Simulation summary

compound	space group	system	functional	remark	result
H3PO4-promoted hydrolytic cleavage of the Si–O bond of Si(NH2)(OH)2-OSiH3 (a cluster representing silicon oxynitride) in water	-	3 additional explicit water molecules, 1 M etchant, associative mechanism	LC-ωPBE-D3(BJ)/SMD//B3LYP-D4	this method missed its lab check; no saddle was found, so a constrained structure stands in for it	free energy of the third transition state (Si-O bond breaking with hydrogen transfer) with respect to the isolated reactants at 25 °C 31.8 kJ/mol
bare Mo(110)	-	surface Mo atom (bonded to 10 Mo, and to B of the adsorbate; level with the adsorbate-free surface's top heavy atom) beside the adsorbed product of the step B2H6 → H* + B2H5* (B2H6 dissociates at its B-H bond), coverage 0.89 per nm²	RPBE ΔSCF on r2SCAN+rVV10 geometries	its lab check passed, but had no case like this; the product may have lower forms	Mo 3d5/2 binding energy (referenced to the Fermi level, calibrated to one measured line) 227.65 eV; ΔBE(Mo 3d5/2) vs. the substrate peak -0.24 eV
a-SiO2 terminated by OH at an areal density of 4.1 nm⁻²	-	gain peak (mostly the O-H stretch of OH bonded to Si) in the infrared difference spectrum (after less before, reacting groups only, field normal to the surface, 20 cm-1 line width) of the step O-H* + O-HfBr3* → (O)2HfBr2* + HBr (earlier: HfBr4 binds at O-H and loses Br as HBr), 1.5 nm² surface cell	r2SCAN+rVV10	such values missed their lab check in r2SCAN+rVV10; one small patch, and a learned potential made the glass; the product may have lower forms	harmonic frequency ω 3830 cm-1
hydroxylated monoclinic HfO2(-111), with 2.3 terminal OH, 2.3 bridging OH and 2.3 H2O per nm²	-	reaction O-H* + Sn(NMe2)4 → O-Sn(NMe2)3* + HNMe2 (first ligand exchange), 1.31 nm² cell	r2SCAN+rVV10	-	new Sn-O bond length in the product 1.98 Å
SiH2I2* → SiHI2* + H* on Si-terminated Mo3Si(110) with 8.9 Si/nm² preadsorbed	-	supercell area of 1.35 nm²	RPBE//rev-vdW-DF2	DFT didn't follow the whole path; the reactant is unbound in this method, so this means little	activation energy from the adsorbed reactant 0.47 eV
SiIOCH3 adsorbed on Si-terminated ZrSi2(021) (axes c < a < b)	-	-	rev-vdW-DF2	-	net charge of the adsorbed species by Bader analysis -0.16 e; Δφ on adsorption at 0.92 nm² per adsorbate -0.27 eV; maximum harmonic vibrational wavenumber of the adsorbate 3022 cm-1
HCOOH(a) → CHOH(a) + O(a) on Ru(0001) precovered with 1.3 2,3-dimethylbutadiene/nm²	-	1.59 nm² cell, dmbd: 2,3-dimethylbutadiene	r2SCAN+rVV10//rev-vdW-DF2	the same calculation in rev-vdW-DF2 missed its lab check on clean surfaces' barriers; an adsorbed state may be short-lived	activation barrier for the back reaction starting from separately adsorbed products 1.39 eV
near-interface oxygen vacancy in a-Al2O3/a-SiO2	-	a-SiO2 side of interface 1, d = 0.5 Å	TASK	one site in one model; includes a wider rearrangement of the stack; the same calculation in HSE06 missed its lab check	E(+2/0) − EV, with EV of amorphous Al2O3 1.77 eV
cubic aluminum arsenide	F-43m	S_As substitutional defect at a 90° Shockley partial with As core, Burgers vector 1/6⟨112⟩, line along ⟨110⟩, glide plane (111), core structure: glide set, with the double-period reconstruction, one defect per 16.1 Å of line	HSE06 on r2SCAN geometries	not checked against measurements; includes the potential of a charged line, which depends on the cell	(-1/-3) transition level above the bulk valence band maximum for the defect at the dislocation core 1.16 eV
SiH2Cl adsorbed on Si-terminated IrSi(011) (axes b < a < c) precovered with 2.5 CH2CHCH2 per nm²	-	supercell area of 1.57 nm²	rev-vdW-DF2	this method missed its lab check on clean surfaces	formation energy (gas-phase references: SiH4, HCl, H2) -2.56 eV; change in adsorbate binding energy from the clean surface (positive = weakened, negative = strengthened) -0.13 eV
zinc(II) oxide	-	oxygen-site nitrogen (N_O), 1 × 10^20 defects per cm^3, each with charge +1 and 2 unpaired electrons, no scattering by free carriers, mean over crystal directions	PBEsol (partly with r2SCAN force constants) + T-matrix and Boltzmann transport	the same calculation in r2SCAN missed its lab check on dopants that give free carriers; the defect's scattering is probably a little low; leaves out scattering by the defect's spin or reorientation; from a small supercell, whose images affect the defect strongly; sensitive to a small gap between the defect's levels	lattice thermal conductivity κL at room temperature including only the force-constant perturbation of the defect 34.6 W/(m K)
c-boron nitride	-	boron on the nitrogen site (B_N), charge 0, spin 1, about Cs symmetry, nucleus: N with 4 B at 1.55 to 1.58 Å, 2.6 Å from the atom with the most spin, mean of 2 alike	r2SCAN on HSE06 geometries	the ground state is unsure	¹⁴N NQCC -0.25 MHz; ∫(ρ↑ − ρ↓) dV over the atom's Voronoi cell 0.047 electrons
encounter complex of IrCl(CO)2 and HI en route to the oxidative-addition product IrHClI(CO)2 in the gas phase	-	2S+1 = 1	ωB97X-D3(BJ)	-	entropy relative to the separated reactants at 298 K and 1 bar -141.5 J/(mol K); sum of Hirshfeld atomic charges Σq over the fragment from reactant 1 -0.30 e
Si2Cl6* dissociation to 2 SiCl3* on the Si termination of CoSi2(111), precovered with 8.1 Cl per nm²	-	supercell area of 1.12 nm²	rev-vdW-DF2	this method missed its lab check on clean surfaces' barriers; the barrier may be too high, as the path starts above the reactants' lowest state; the layer rearranges into a higher form than its reference, and a lower one may exist; only an estimate, as no saddle converged; further bonds break past the saddle	ETS − E(gas-phase reactant) 5.36 eV
N substituting for the Si of a Si dangling bond with three C back-bonds near the interface of SiO2 on 4H-SiC(11-20)	-	site 0.8 Å into 4H-SiC from slab interface 2	HSE	one site in one model	M_tot (spin) for charge state 0 0.00 μB; shortest bond length of the N atom, to C, charge state 0 1.539 Å; IAO partial charge on N (charge state 0) -0.27 e
rutile titania	-	titanium-site nickel (Ni_Ti), charge -1, spin 1/2, about C2h symmetry, nucleus: Ti with 6 O at 1.86 to 2.01 Å, 3.53 Å from the atom with the most spin, mean of 4 alike	PBEsol on HSE06 geometries	-	∫(ρ↑ − ρ↓) dV over the atom's Voronoi cell 0.021 electrons